MgB7(010)/BaH2(100) junction
functional: r2SCAN+rVV10 with HSE06 band edges
remark: this method missed its lab check
conduction offset (film less substrate): -0.14 eV

Pnma BiF3(101) on R3m InSe(0001)
functional: r2SCAN+rVV10 with HSE06 band edges
remark: this method missed its lab check
conduction offset (film less substrate): 0.82 eV

BiOF(001)/NaAlF4(010) junction
functional: r2SCAN+rVV10 with HSE06 band edges
remark: this method missed its lab check
conduction offset (film less substrate): -2.92 eV

MgGeP2(001)/AlInAs2(001) [zincblende (100)] junction
functional: HSE06 hybrid DFT
remark: not checked against measurements
conduction offset (film less substrate): 0.14 eV